DFT results

Formula; Space group; System; Functional; Remark; Result
2H-moly disulfide; P6_3/mmc, #194; Ta interstitial; HSE; -; "minimum Ta–S interatomic distance in charge state +3 2.46 Å; minimum Ta–S interatomic distance in charge state +2 2.48 Å; minimum Ta–S interatomic distance in charge state +1 2.46 Å; minimum Ta–S interatomic distance in charge state -1 2.24 Å"
Ta_W in free-standing monolayer Janus 2H-WSSe; -; -; HSE; such sites, shapes and spins missed their lab check; "dNN(Ta–S), q = -1 2.44 Å; atomic charge of Ta by Bader partitioning, total charge -1 1.75 e"
galena (lead monosulfide); -; Ta interstitial; HSE; -; minimum Ta–S interatomic distance in charge state +5 2.30 Å
1T-hafnium(IV) sulfide; P-3m1, #164; Ta interstitial; r2SCAN+rVV10; -; "minimum Ta–S interatomic distance in charge state +5 2.45 Å; minimum Ta–S interatomic distance in charge state +4 2.47 Å; minimum Ta–S interatomic distance in charge state +2 2.51 Å; minimum Ta–S interatomic distance in charge state +1 2.52 Å; minimum Ta–S interatomic distance in charge state 0 2.52 Å"